We ran r2SCAN on Pd4SnGe3 in #6 and found that its width of hyperbolic range is 0.00 eV and its mean interband ε2 from 800 to 2500 nm is 32.
We ran r2SCAN + SOC on Cs4TeO5 in #79 and found that its valence spin splitting is 0.00 meV and its conduction spin splitting is 0.00 meV.
When Ta7Fe6B8 in P6/m is calculated with r2SCAN, the mean Bader charge (Ta) is 1.39 e, the mean Bader charge (Fe) is -0.25 e and the mean Bader charge (B) is -1.03 e.
When NaPb2IO6 in #14 is calculated with r2SCAN, the hole mass (along b) is 1.2 m_e, the hole mass (at 2° from the normal to the ab plane) is 2.6 m_e and the hole mass (at 2° from a) is 6.3 m_e.
When BaGa2Si2O8 in #15 is calculated with r2SCAN shifted to the HSE06 gap, the refractive index at 589 nm (at 38° from a) is 1.62, the refractive index at 589 nm (along b) is 1.63 and the refractive index at 589 nm (at 27° from c) is 1.64.
When Y2Ti2GeSi in #99 is calculated with r2SCAN, the bulk modulus is 92 GPa.
When Sr3SnCl8 in I4/mmm is calculated with r2SCAN+rVV10, the mean Bader basin volume (Sr) is 18.5 Å³, the mean Bader basin volume (Sn) is 22.0 Å³ and the mean Bader basin volume (Cl) is 30.9 Å³.
We ran r2SCAN on La2IrPt in #164 and found that its wavelength (dip in reflectance) is 620 nm and its reflectance (dip in reflectance) is 31 %.
We ran r2SCAN+rVV10 on C32H30N4O10 in #2 and found that its mean Bader charge (C) is 0.34 e, its mean Bader charge (H) is 0.23 e, its mean Bader charge (O) is -1.25 e and its mean Bader charge (N) is -1.31 e.
When NaSrVS4 in P21/m is calculated with r2SCAN, the electron mass (along b) is 0.89 m_e, the electron mass (at 16° from c) is 1.4 m_e and the electron mass (at 16° from the normal to the bc plane) is 3.5 m_e.
We ran r2SCAN on ZrTiCSe in #164 and found that its mean interband ε2 from 800 to 2500 nm is 34.
When Mg3InSn2 in #65 is calculated with r2SCAN, the volume is 23 Å³ per atom.
We ran r2SCAN on Ba2Pd4SnGe3 in P-4m2 and found that its nearest neighbours (Pd–Ge) is 2.56 Å, its nearest neighbours (Pd–Sn) is 2.70 Å and its nearest neighbours (Ba–Pd) is 3.44 Å.
We ran r2SCAN shifted to the HSE06 gap on AcCdSbO in #129 and found that its refractive index at long wavelengths is 3.11, its electronic permittivity is 9.68, its refractive index at 589 nm is 3.70, its birefringence at long wavelengths is 0.062, its birefringence at 589 nm is 0.273 and its onset of direct absorption at 1 per μm is 1.97 eV.
We ran r2SCAN on Ti3PdN in #63 and found that its field gradient Vzz (N) is 0.31 ×10²¹ V/m², its field gradient's asymmetry (N) is 0.85, its quadrupole coupling size (N) is 0.152 MHz and its highest NQR line (N) is 0.147 MHz.
We ran r2SCAN on La6Fe13Sn in #140 and found that its magnetic moment is 0.0 μB per atom.
When BaAg2Ga in #194 is calculated with r2SCAN, the colour CIELAB (L*) is 85, the colour CIELAB (a*) is -9, the colour CIELAB (b*) is 21 and the colour CIELAB (C*) is 23.
We ran r2SCAN on SrPdGe in P21/c and found that its unscreened plasma energy of free electrons is 2.57 eV, its least unscreened plasma energy over polarisations is 2.28 eV, its lowest plasmon is 12.35 eV, its plasmonic quality −ε1/ε2 at 633 nm is 0.17, its sunlight absorbed by an opaque piece is 47 % and its daylight through a 10 nm film is 32 %.
When Ca2PtIn8 in P4/mmm is calculated with r2SCAN, the width of hyperbolic range is 0.00 eV and the mean interband ε2 from 800 to 2500 nm is 56.
We ran r2SCAN on GdAuOS in #17 and found that its sizes of spin moments (with spin-orbit coupling, Gd) is 6.83 μB.
When B2 ScCd in #221 is calculated with r2SCAN, the mean Bader charge (Sc) is 1.45 e and the mean Bader charge (Cd) is -1.45 e.
When dichromium boride in #140 is calculated with r2SCAN, the permittivity at 633 nm (ε1) is -3.4 and the permittivity at 633 nm (ε2) is 34.
When BaMgIn in Pnma is calculated with r2SCAN, the interband ε2 (0.5 eV) is 37, the interband ε2 (0.75 eV) is 28, the interband ε2 (1 eV) is 17, the interband ε2 (1.25 eV) is 22, the interband ε2 (1.5 eV) is 23 and the interband ε2 (2 eV) is 14.
When Y2CuAgSn2 in #6 is calculated with r2SCAN, the electrons per atom (filled shells, Sn 5s) is 1.4, the band centre from the Fermi level (filled shells, Sn 5s) is -7.66 eV, the electrons per atom (filled shells, Sn 5p) is 3.3 and the band centre from the Fermi level (filled shells, Sn 5p) is -2.30 eV.